Computed values

When Si-N bond cleavage in Si(NHSiH3)(NH2)2-NH2 (silicon nitride cluster model) by HO2⁻ in water, O-O bond of HO2⁻ retained (3 extra explicit H2O, [etchant] = 1 M, associative pathway) is calculated with r²SCAN-D4/SMD//B3LYP-D4 (remark: this method missed its lab check; ωB97M-V's Si-N barriers are far below those from measured etch rates), the Gibbs free energy barrier at 25 °C (largest rise from the reactants or any preceding minimum) is 35.1 kJ/mol and the log₁₀(k_TST/s⁻¹) per bond (25 °C, [etchant] = 1 M) is 6.6.